Simulation summary

Formula, Symmetry, Method, Remark, Alloy formation enthalpy from the I4mm parent compounds BaPbTi2O6 and BaSnTi2O6 [meV atom⁻¹]
Ba2SnPbTi4O12, Amm2, rSCAN, doubtful: it includes the strain energy of another functional's geometry, -2.273